First-principles data

Compound & Method & Remark & Result \\
\hline
SrTiO$_3$(110) (Pm-3m) with a SiGe(110) (F-43m) overlayer, coincidence cell 2 & r²SCAN+rVV10 & - & work of separation (WoS) 1.44 J/m²; minimum interfacial distance 1.67 Å; interface dipole Δ 1.20 eV \\
Ge(100) (Fd-3m) with an Al$_5$C$_3$N(0001) (P6$_3$/mmc) overlayer & r²SCAN+rVV10 & - & minimum interfacial distance 2.22 Å; interface dipole Δ -1.10 eV \\
monolayer WSi2N4 on Ta(111) & r²SCAN+rVV10 with HSE06 band edges & this method failed a lab check: a barrier's change between two contacts, against spectra & barrier height Φ$_{Bn}$ 0.107 eV; barrier height Φ$_{Bp}$ 2.59 eV \\
InGaN$_2$(010) (Pmc2$_1$) [wurtzite (10-10)] with a MgTi$_2$O$_5$(110) (Cmcm) overlayer & r²SCAN+rVV10 & - & work of separation (WoS) 2.19 J/m²; minimum interfacial distance 1.95 Å; interface dipole Δ 0.132 eV \\
TaB$_2$(10-11) (P6/mmm) contact on PbS(100) (Fm-3m) & r²SCAN+rVV10 with HSE06 band edges & this method failed a lab check: a barrier's change between two metals on one substrate & barrier height Φ$_{Bp}$ 0.769 eV \\
Pm-3m RbCaF3(110) on I-42d CuGaS2(110) & r²SCAN+rVV10 with HSE06 band edges & - & valence band step from CuGaS$_2$ to RbCaF$_3$ -4.44 eV; conduction band step from CuGaS$_2$ to RbCaF$_3$ 2.10 eV \\
RbAgO(110) (I4/mmm) with a Nb$_2$O$_5$(100) (C2/c) overlayer, coincidence cell 2 & r²SCAN+rVV10 & - & work of separation (WoS) 1.13 J/m²; minimum interfacial distance 2.14 Å; interface dipole Δ 4.42 eV \\
Sb(01-15) (R-3m) contact on CaAl$_4$O$_7$(11-1) (C2/c) & r²SCAN+rVV10 with HSE06 band edges & this method failed a lab check: a barrier's change between two metals on one substrate & barrier height Φ$_{Bn}$ 2.96 eV; barrier height Φ$_{Bp}$ 2.92 eV \\
Fm-3m TiN(100) on F-43m CdTe(100) & r²SCAN+rVV10 with HSE06 band edges & this method failed a lab check: a barrier's change between two metals on one substrate & barrier height Φ$_{Bn}$ -0.160 eV; barrier height Φ$_{Bp}$ 1.45 eV \\
NiSi(111) (Pnma) contact on GeO$_2$(100) (P4$_2$/mnm) & r²SCAN+rVV10 with HSE06 band edges & this method failed a lab check: a barrier's change between two metals on one substrate & barrier height Φ$_{Bn}$ -0.0228 eV; barrier height Φ$_{Bp}$ 3.77 eV \\
Fd-3m LaRh2(111) on F-43m InSb(111)A & r²SCAN+rVV10 & this method failed a lab check: work of separation & work of separation (WoS) 2.59 J/m² \\
TiN(100) (Fm-3m) contact on NaF(100) (Fm-3m), coincidence cell 2 & r²SCAN+rVV10 with HSE06 band edges & this method failed a lab check: a barrier's change between two metals on one substrate & barrier height Φ$_{Bn}$ 2.47 eV; barrier height Φ$_{Bp}$ 6.37 eV \\
bilayer with ZrSSe on top of WSSe & r²SCAN+rVV10 & - & interlayer adhesion energy 15.8 meV Å⁻²; interlayer distance 3.51 Å; interface dipole Δ 0.112 eV \\
LaBi(100) (Fm-3m) contact on Ga$_2$AsP(100) (P-4m2) [zincblende (110)] & r²SCAN+rVV10 with HSE06 band edges & this method failed a lab check: a barrier's change between two metals on one substrate & barrier height Φ$_{Bn}$ 0.939 eV; barrier height Φ$_{Bp}$ 0.821 eV \\
Ag(111) (Fm-3m) contact on ZrO$_2$(100) (P4$_2$/nmc), coincidence cell 4 & r²SCAN+rVV10 with HSE06 band edges & this method failed a lab check: a barrier's change between two metals on one substrate & barrier height Φ$_{Bn}$ 2.11 eV; barrier height Φ$_{Bp}$ 3.58 eV \\
P6/mmm TaB2(10-12) on F-43m ZnTe(100), fit 2 & r²SCAN+rVV10 & this method failed a lab check: work of separation & work of separation (WoS) 1.90 J/m² \\
amorphous B2O3 on GaN & r²SCAN with hybrid band edges & a learned potential made the glass; this method failed a lab check: barrier for electrons & conduction band step from GaN to B$_2$O$_3$ 4.69 eV \\
GeAsSe(001) (Pnna) with a NbP(001) (I4$_1$md) overlayer, coincidence cell 2 & r²SCAN+rVV10 & - & minimum interfacial distance 2.60 Å; interface dipole Δ -0.497 eV \\
Fm-3m ThO2(111) on P63/mmc MoTe2(0001) & r²SCAN+rVV10 & - & work of separation (WoS) 0.409 J/m²; minimum interfacial distance 3.18 Å; interface dipole Δ -0.184 eV \\
BeSe(110) (F-43m) with an YSi(001) (Cmcm) overlayer & r²SCAN+rVV10 & this method failed a lab check: work of separation & work of separation (WoS) 1.07 J/m² \\
Au(110) (Fm-3m) contact on Cu$_2$MgSiS$_4$(010) (Pmn2$_1$) & r²SCAN+rVV10 with HSE06 band edges & this method failed a lab check: a barrier's change between two metals on one substrate & barrier height Φ$_{Bn}$ 1.88 eV; barrier height Φ$_{Bp}$ 1.22 eV \\
NbFeSb half-Heusler & r2SCAN & - & G-modulus 89 GPa; E 229 GPa \\
Si(111) (Fd-3m) with an Al$_4$CO$_4$(110) (Cmc2$_1$) overlayer & r²SCAN+rVV10 & - & minimum interfacial distance 1.70 Å \\
In$_{0.125}$Al$_{0.6875}$Ga$_{0.1875}$P–In$_{0.125}$Al$_{0.875}$As$_{0.9375}$P$_{0.0625}$ heterointerface grown on In$_{0.25}$Ga$_{0.75}$P(001) & HSE06+SOC & - & conduction band step from In$_{0.125}$Al$_{0.6875}$Ga$_{0.1875}$P to In$_{0.125}$Al$_{0.875}$As$_{0.9375}$P$_{0.0625}$ 0.0760 eV; valence band step from In$_{0.125}$Al$_{0.875}$As$_{0.9375}$P$_{0.0625}$ to In$_{0.125}$Al$_{0.6875}$Ga$_{0.1875}$P -0.494 eV; theoretical band gap E$_g$ of In$_{0.125}$Al$_{0.6875}$Ga$_{0.1875}$P 2.14 eV; theoretical band gap E$_g$ of In$_{0.125}$Al$_{0.875}$As$_{0.9375}$P$_{0.0625}$ 1.72 eV \\